DFT results

* (010)-oriented Sc2NiAs surface (space group Amm2), 7.3 Å thin film: BEEF-vdW electronic density of states near the Fermi level (within about 0.2 eV) 0.795 states/eV per atom
* (100)-oriented In3AlSb4 surface (space group C2/m), 14.0 Å thin film: DFT (LDA) (remark: doubtful) electronic density of states near the Fermi level (within about 0.2 eV) 0.417 states/eV per atom
* Y3PdZn2 (space group P4/mmm), (110) surface, 5.0 Å film: SG4 electronic density of states near the Fermi level (within about 0.2 eV) 1.204 states/eV per atom
* (101)-oriented HfTa4Nb5 surface (space group P4/mmm), 12.9 Å thin film: DFT (r2SCAN) electronic density of states near the Fermi level (within about 0.2 eV) 1.164 states/eV per atom
* MoPd3 (space group I4/mmm): DFT (r2SCAN) electronic density of states near the Fermi level (within about 0.2 eV) 0.711 states/eV per atom, average vF 4.000 10⁵ m/s
* (100)-oriented YIrZn surface (space group Cmcm), 8.3 Å thin film: DFT (PBEsol) electronic density of states near the Fermi level (within about 0.2 eV) 0.451 states/eV per atom
* TiBi2 (space group I4/mcm), (101) surface, 4.5 Å film: DFT (r2SCAN) electronic density of states near the Fermi level (within about 0.2 eV) 0.624 states/eV per atom
* IrPt2, thin (10-10)-oriented layer, t_film ≈ 12 Å, surface ∥ parent {211}_cubic, outermost Pt → Ag: DFT (PBEsol) electronic density of states near the Fermi level (within about 0.2 eV) 1.222 states/eV per atom